CCSD(T)//ωB97X-D3(BJ) gives the gas-phase dissociative electron attachment e⁻ + C2HF3 → CF2=CH⁻ + F (parent molecule: trifluoroethylene) (remark: not checked against measurements) a thermodynamic threshold (T = 0 K) of 3.18 eV.